Computed values

* CaF2 in Fm-3m, Mg on Ca's site next to a vacancy of Ca, in the lowest form on its migration path: DFT-r2SCAN (remark: not checked against measurements) lowest principal value of the elastic dipole tensor for q = -2, EF = E_VBM (positive = expansive) 3.0 eV, P2 (principal elastic dipole components ordered P1 ≤ P2 ≤ P3, positive = expansive), q = -2, EF = E_VBM 4.7 eV, maximum eigenvalue of the elastic dipole tensor Pij for q = -2 and EF = E_VBM (positive = expansive) 6.9 eV
* amorphous ternary oxide containing gallium and zinc in a mole ratio of 1 to 1, O atom (bonded to 1 Ga and 2 Zn; 2.54 Å from the defect) at interstitial H (charge -1; as H on metal; nearest metals Zn at 1.6 Å, Zn at 2.2 Å, Zn at 2.4 Å, Zn at 2.8 Å and Ga at 2.8 Å): HSE06 on r²SCAN geometries (remark: such values missed their lab check; a learned potential made the glass; usually not the lowest form at this charge; includes a lasting rearrangement of the glass) ¹⁷O quadrupolar coupling constant C_Q 3.40 MHz
* dried amorphous SiO2 slab with a free OH coverage of 1.4 per nm² and strained Si exposed at the surface, band of the antisymmetric Si-C stretch of CH3 bonded to Si (mixed with the rock of CH3 bonded to Si; 2 modes per cell) at the reacting site after the step O-H* + SiMe3(NMe2) → O-SiMe3* + HNMe2, 1.5 nm² per periodic cell: r²SCAN+rVV10 (remark: such values missed their lab check in r2SCAN+rVV10; one small patch, and a learned potential made the glass; the product may have lower forms) harmonic wave number of the lowest-energy mode in the band 694 cm^-1, ω_harm (highest mode of the band) 703 cm^-1
* gaseous Cr(CO)4(NCMe), name: (acetonitrile)tetracarbonylchromium: ωB97M-V//ωB97X-D3(BJ) weight of Cr-centered 3d orbitals in the vertical-ionization hole orbital 70 %, weight of O-centered 2p orbitals in the vertical-ionization hole orbital 15 %, weight of C-centered 2p orbitals in the vertical-ionization hole orbital 12 %, RMS radius of the vertically ionized orbital 1.6 angstrom
* reaction Al(EtCp)Cl2* → Al(EtCp)Cl* + Cl* on Al/Ir-terminated IrAl(110): r²SCAN+rVV10//rev-vdW-DF2 (remark: the same calculation in rev-vdW-DF2 missed its lab check; an adsorbate's ring lies on the surface, and has nearly left its metal) activation barrier relative to the adsorbed reactant 0.46 eV
* titanium disilicide in Cmcm, No. 63, Si-site W (W_Si), most stable of the symmetry-inequivalent sites: DFT-r2SCAN (remark: not checked against measurements) solution energy of W relative to bulk W and bulk Si 1.77 eV
* aqueous oxidation of an edge SiH2-Si linkage in an H-terminated 10-atom Si cluster that represents the (100) surface, by peracetic acid in the presence of HF, 1 mol dm⁻³ preassociated etchant, 3 further water molecules treated explicitly, oxidation in more than one elementary step: LC-ωPBE-D3(BJ)/SMD//B3LYP-D4 (remark: this method missed its lab check; the change with temperature is unreliable) lg(k/s⁻¹) per bond from Eyring theory at 80 °C and c(preassociated etchant) = 1 mol/L -9.7
* H dopant at the fcc-Cu Σ27[1-10](115) STGB, solute concentration at the boundary of 1 atom/1.00 nm²: RPBE (remark: the same calculation in r2SCAN missed its lab check) lowest segregation energy, referenced to an interstitial site in bulk Cu (negative values favour segregation) -0.10 eV
* NH/TiN(111) (1 ML, bulk-continuation N sites), F atom (bonded to Ti of the surface; accepting an H bond from N; one of 2 alike) of reacted F2 (split into 2 × F (on Ti)), surface concentration Γ = 1.08 nm⁻²: PBEsol ΔSCF on r²SCAN+rVV10 geometries (remark: its lab check passed, but had no case like this; an idealized termination; other products may be lower) binding energy of the F 1s photoemission line (zero at the Fermi level, calibrated using one measured line) 683.85 eV
* amorphous In-Ga-Zn oxide (In:Ga:Zn = 1:4:1), Ga atom (neighbours O at 1.88, 1.91, 1.92, 1.92 and 1.98 Å; nearest metal Ga at 2.90 Å), defect-free, quenched sample 4: r²SCAN ΔSCF (remark: not checked against measurements; a learned potential made the glass) Ga 2p core-level shift (CLS) from the mean Ga binding energy in the pristine film 0.17 eV
* wurtzite GaN with Ca on 16.7% of the cation sites and Si on 16.7% of the cation sites, (0001) film at 0% biaxial strain, one quasi-random Ga32Ca8Si8N48 cell, single domain: r²SCAN+rVV10 (remark: not checked against measurements) C11 282 GPa, C12 125 GPa, C13 100 GPa, C33 289 GPa, C44 76 GPa
* c-boron nitride, pair made of B-site Be and B-site Si (Be_B–Si_B), charge 0, Cs symmetry, atom: the defect's Be, with 4 N as neighbours: DFT-r2SCAN maximum eigenvalue of the atom's 3×3 on-site Hessian block (all other atoms frozen) 25.7 eV/Å², on-site IFC (intermediate axis, other atoms fixed) 22.9 eV/Å², self-force constant along the softest principal axis with the rest of the lattice frozen 21.7 eV/Å²
* rearranged form of fluorinated β-Ga2O3(010), with terminal F and bridging F, recoil ejection of GaF from the surface, one trajectory at a recoil energy of 14.49 eV, collective outward-normal kick to GaF including bridging ligands, 2 Ga-O, 3 Ga-F and 1 F-Ga surface bonds, Ga 1.57 Å below the highest atom, 1.37 nm² cell, 0 K, departing species defined as the kicked atoms and any ligands hanging on them, excluding any that split off: r²SCAN molecular dynamics sphere-projected magnetic moment of the leaving fragment at 9.47 fs 0.00 Bohr magnetons, sphere-projected magnetic moment of the leaving fragment at 20.1 fs 0.00 Bohr magnetons, sphere-projected magnetic moment of the leaving fragment at 32.06 fs 0.00 Bohr magnetons, sphere-projected magnetic moment of the leaving fragment at 44.54 fs 0.00 Bohr magnetons, sphere-projected magnetic moment of the leaving fragment at 62.05 fs 0.00 Bohr magnetons, sphere-projected magnetic moment of the leaving fragment at 83.26 fs 0.00 Bohr magnetons
* a shorted capacitor of polar (Pca21) Hf0.5Zr0.5O2 (001) between O-ended IrO2(100) electrodes, 10 cation planes thick, ordered alloy, rutile IrO2 strained to fit the film, abrupt single-domain model, polarization counted from cubic fluorite: r²SCAN+rVV10 (remark: not checked against measurements; the film became distorted at an interface) P⊥ (E = 0, mid-film structure, vs. cubic fluorite) 37.1 μC/cm2, electric displacement at the centre of the film 32.9 μC/cm2, out-of-plane strain ε33 at the film's midplane (reference: bulk at the same in-plane lattice) 0.4 %, average out-of-plane polar off-centering of cations relative to anions in the bulk 0.29 angstrom
* SiO2 on biaxially strained Si0.75Ge0.25(001) (in-plane lattice constant of Si), Si dangling bond (backed by two Si and one Ge, a model of the Pb1 centre) with added NH2 near the interface, z = 1.0 Å into Si0.75Ge0.25, with z = 0 at interface 1: HISS (remark: one site in one model; the site was built around H, so may be tight; a lower structure may be missing; the passivant also bonds to other atoms; its depth differs with its charge; not checked against measurements) E_bind (>0 = bound) relative to free NH2•, charge 0 before and after 3.71 eV, Eb (positive = bound) vs. free NH2 radical, EF = E_VBM of Si0.75Ge0.25 3.71 eV, binding energy (positive if bound) relative to a free NH2 radical, Fermi level at mid-gap of Si0.75Ge0.25 3.71 eV, ΔEb (positive if bound) relative to a free NH2 radical for EF = E_CBM(Si0.75Ge0.25) 3.64 eV
* AlCpI adsorbed on Al/Cu-terminated η2-CuAl(001) (axes b < c < a): rev-vdW-DF2 (remark: an adsorbate has partly split) nearest-neighbour Al_ads–Cu_surf distance 2.32 angstrom, nearest-neighbour I_ads–Al_surf distance 2.69 angstrom, length of the longest Al-C bond within the adsorbed species 2.38 angstrom, longest C–C bond in the adsorbed species 1.43 angstrom, intramolecular Al–I bond length of the adsorbed species 3.21 angstrom